DFT results

Calculations on the metal atom (of those within 4 Å) whose 1s level changes most at an O vacancy (charge +2) in amorphous Ga2O3 with HSE06 ΔSCF on r2SCAN geometries (remark: not checked against measurements; a learned potential made the glass; without the cell's charged background, about 0.2 eV higher per unit of positive charge; some sites aren't minima in HSE06; some sites include a lasting rearrangement of the glass) yield a site-averaged Ga 2p CLS (16 Ga sites, site BE minus mean Ga BE in the defect-free film) of 0.47 eV, a Ga 2p CLS (min. of 16 Ga sites, site BE minus average Ga BE in the defect-free film) of -0.87 eV, a XPS binding-energy shift of Ga 2p from the gallium average in the defect-free film (highest value among 16 sites where the probed atom is Ga) of 1.25 eV, a Ga 2p core-level shift (CLS) averaged over the 12 sites with 4 O as bonded neighbours and referenced to the mean Ga binding energy in the defect-free film of 0.62 eV and a Ga 2p core-level shift (CLS) averaged over the 3 sites with 5 O as bonded neighbours and referenced to the mean Ga binding energy in the defect-free film of 0.35 eV.
Calculations on Ag on Ga's site in InGaZnO4 (space group P2/m) (Ga and Zn ordered in rows, charge -2, atom: Ga with 5 O at 1.87 to 1.99 Å, 3.2 Å from the defect) with PBEsol ΔSCF on r2SCAN geometries (remark: such values missed their lab check, which had only other elements) yield a ΔBE(Ga 2p) vs. defect-free bulk of -1.02 eV.
With r2SCAN ΔSCF on HSE06 geometries, we obtain for a Ga atom (bonded to 4 As at 2.45 to 2.46 Å; 7.8 Å into the GaAs from the interface) in a stack of epitaxial Al0.25Ga0.75As on GaAs(001) with no misfit strain relaxation (remark: atoms' shifts narrowly missed their lab check; one small model of the interface; the alloy is an ordered stand-in) a Ga 2p BE shift (reference: mean peak position inside the GaAs) of 0.00 eV.
Calculations on a Ga atom (with a share of the trapped electrons; neighbours O at 1.80, 1.88 and 1.91 Å; nearest metal In at 2.87 Å; 1.67 Å from the defect) at an O vacancy (charge 0; the missing O was bonded to 2 In, 1 Ga and 1 Zn; nearest metals Ga at 1.7 Å, In at 2.1 Å, In at 2.4 Å, Zn at 2.7 Å and Zn at 2.9 Å) in amorphous oxide with a metal composition of In:Ga:Zn = 2:1:3 with HSE06 ΔSCF on r2SCAN geometries (remark: not checked against measurements; a learned potential made the glass; it may ionize in a larger cell) yield a Ga 2p XPS binding energy shift vs. the mean over Ga atoms in the defect-free film of -1.41 eV.